Within optB88-vdW//rev-vdW-DF2, the reaction Rh(acac)(cod)* → Rh(cod)* + acac* on Rh(111) precovered with 5.1 O per nm² (1.57 nm² cell, acac: acetylacetonate, cod: 1,5-cyclooctadiene) (remark: the same calculation in rev-vdW-DF2 missed its lab check on clean surfaces' barriers; DFT didn't follow the whole path) is found to have an activation barrier from the adsorbed reactant of 0.30 eV and an energy of the transition state relative to the gas-phase reactant of -1.70 eV. Within harmonic transition-state theory on RPBE//rev-vdW-DF2, the reaction Co(CH2CHCH2)(CO)3* → Co(CH2CHCH)(CO)3* + H* on Si-terminated CoSi2(111) precovered with 6.1 Co per nm² (1.49 nm² cell) (remark: may be too fast, as any rise to the separated fragments isn't counted; further bonds break past the saddle) is found to have a log10 of the reaction probability per collision from the gas (300 °C) of -7.8. a Si dangling bond (backed by three C) near the interface of Al2O3 on 4H-SiC(0001) (0.8 Å into the 4H-SiC from interface 1, the Si face, (0001), of 4H-SiC against Al2O3, total charge 0, reaction: Si• + HCl → Si-Cl + H) was studied in HSE06 (remark: one path at one site in one model; the start was held apart, and is no minimum; not checked against measurements), where its energy of the initial state relative to the neutral dangling bond alone and HCl in the gas equals 1.22 eV. Within HSE06, magnesium-site gold (Au_{Mg}) in periclase (MgO) (μ_tot(q = +2) = 1 μB, μ_tot(q = +1) = 2 μB) (remark: the spin is unsure; such values missed their lab check) is found to have an emission width at 0 K (electron capture at charge +2) of 0.83 eV. A beryllium–gallium defect pair (Be_{Ga}–Ga_{As}) in zinc blende GaAs (F4̄3m, no. 216) (q = -1, C3v) was studied in HSE06 at r2SCAN's lattice, where its mean distance from Be to 3 As neighbours (for the defect's Be, 64-site cell, one k-point) equals 2.213 Å. Within LAK on r2SCAN geometries, an O atom (bonded to 3 In and 1 Ga at 1.88 to 2.49 Å) in amorphous phase of In-Ga-Zn-O with 5:1:3 cation stoichiometry (quenched, defect-free, sample ID 5) (remark: such values missed their lab check; a learned potential made the glass) is found to have a quadrupole coupling C_Q of ¹⁷O of 2.39 MHz. Within DD-PBE0 on HSE06 geometries, Al on Si's site next to Si on Hf's site in HfSiO4 (I41/amd) (charge 0, spin 1/2, about C1 symmetry, nucleus: Si with 4 O at 1.57 to 1.64 Å, 2.77 Å from the atom with the most spin) (remark: a lower, rearranged state exists; the isotropic part lacks core polarization) is found to have an isotropic ²⁹Si hyperfine coupling a of 16.5 MHz and an axial ²⁹Si hyperfine coupling b (A∥ = a + 2b) of 0.60 MHz. A carbon–silicon defect pair (C_{B}–Si_{B}) in h-BN (at the measured lattice, charge +1, spin 1/2, about C1 symmetry, nucleus: N with 3 B at 1.45 Å, 3.0 Å from the atom with the most spin) was studied in r2SCAN on HSE06 geometries (remark: in a test radical the isotropic part was over 25% off the all-electron value), where its isotropic ¹⁴N hyperfine coupling a equals 18.7 MHz and its axial ¹⁴N hyperfine coupling b (A∥ = a + 2b) equals 4.48 MHz.